Simulation summary

| formula | space group | method | result |
|---|---|---|---|
| orthorhombic C$_8$H$_{17}$Cl$_4$N$_3$O$_4$Sn | Ima2 | r²SCAN+rVV10 shifted to the HSE06 gap | n$_a$(589 nm) 1.66; refractive index along the b axis at 589 nm 1.65; n$_c$(589 nm) 1.66 |
| monoclinic MnZnF$_5$ | C2/c | r²SCAN+U shifted to the HSE06 gap | n$_c$(589 nm) 1.48; refractive index along the b axis at 589 nm 1.59; refractive index n at 589 nm for polarisation normal to (100) 1.65 |
| trigonal IrCrGdO$_6$ | P$\bar{3}$1c | r²SCAN+U shifted to the HSE06 gap | refractive index at 589 nm (E ⊥ c) 2.00; n$_c$(589 nm) 1.78 |
| orthorhombic NpSc$_2$YO$_8$ | Cmmm | r²SCAN shifted to the HSE06 gap | n$_a$(589 nm) 2.17; refractive index along the b axis at 589 nm 2.27; n$_c$(589 nm) 2.29 |
| triclinic C$_{17}$H$_{19}$IN$_2$O | P$\bar{1}$ | r²SCAN+rVV10 shifted to the HSE06 gap | index of refraction at 589 nm for light polarized 47° from the c-axis 1.69; n (λ = 589 nm, E at 13° to a) 1.95; 589 nm refractive index along an indicatrix axis inclined at 40° to b 2.37 |
| trigonal TiLaSbO$_6$ | P312 | r²SCAN shifted to the HSE06 gap | refractive index at 589 nm (E ⊥ c) 2.05; n$_c$(589 nm) 1.98 |
| rhombohedral PbSrLi$_2$Br$_6$ | R3 | r²SCAN shifted to the HSE06 gap + spin-orbit coupling | refractive index at 589 nm (E ⊥ c) 2.05; n$_c$(589 nm) 2.00 |
| monoclinic Al$_3$GdCaO$_7$ | P2$_1$ | r²SCAN shifted to the HSE06 gap | n (λ = 589 nm, E at 4° to a) 1.74; refractive index along the b axis at 589 nm 1.75; refractive index n for 589 nm light polarised almost normal to the a–b plane 1.75 |
| hexagonal Bi$_3$TeO$_9$B | P6$_3$ | r²SCAN shifted to the HSE06 gap + spin-orbit coupling | refractive index at 589 nm (E ⊥ c) 2.28; n$_c$(589 nm) 2.31 |
| Rb2TlInO4 | P2/m | r²SCAN shifted to the HSE06 gap | refractive index along c* at a wavelength of 589 nm 2.01; refractive index along the b axis at 589 nm 2.13; n$_a$(589 nm) 2.14 |
| tetragonal Np$_2$AgLiO$_2$Te$_2$ | P$\bar{4}$m2 | r²SCAN shifted to the HSE06 gap | refractive index at 589 nm (E ⊥ c) 2.95; n$_c$(589 nm) 2.96 |
| Sb7O5F11 | C2 | r²SCAN shifted to the HSE06 gap | refractive index along the b axis at 589 nm 1.84; n (λ = 589 nm, E at 12° to a) 1.88; index of refraction at 589 nm for light polarized 26° from the c-axis 1.99 |
| monoclinic InNaF$_3$ | C2/m | r²SCAN shifted to the HSE06 gap | n (λ = 589 nm, E at 9° to a) 1.53; refractive index along the b axis at 589 nm 1.60; refractive index n for 589 nm light polarised almost normal to the a–b plane 1.68 |
| monoclinic AlCuSrSe$_3$ | P2$_1$/m | r²SCAN shifted to the HSE06 gap | refractive index along the b axis at 589 nm 2.67; index of refraction at 589 nm for light polarized 35° from the c-axis 2.70; n (λ = 589 nm, E at 50° to a) 2.94 |
| monoclinic C$_{14}$H$_{16}$Cl$_2$N$_4$O$_4$ | C2/c | r²SCAN+rVV10 shifted to the HSE06 gap | n (λ = 589 nm, E nearly ⊥ bc) 1.68; refractive index along the b axis at 589 nm 1.76; index of refraction at 589 nm for light polarized 4° from the c-axis 1.97 |
| LiBeN | P21/c | r²SCAN shifted to the HSE06 gap | refractive index n at 589 nm for polarisation normal to (100) 1.99; refractive index along the b axis at 589 nm 2.03; n$_c$(589 nm) 2.08 |